- otherwise clean InAs(111)B-2×2, reaction Cl* → Cl(g) (desorption of a radical) at a surface As adatom, a neighbouring As bears nothing, 1.92 nm² cell: rev-vdW-DF2//r²SCAN+rVV10 (remark: not checked against measurements) desorption energy (E_des) 1.69 eV
- otherwise clean GaAs(110), reaction Al(CH3)2* → AlCH3* + CH3(g) (desorption of a radical) at a surface As atom, 1.35 nm² cell: r²SCAN+rVV10 (remark: not checked against measurements) desorption energy (E_des) 2.96 eV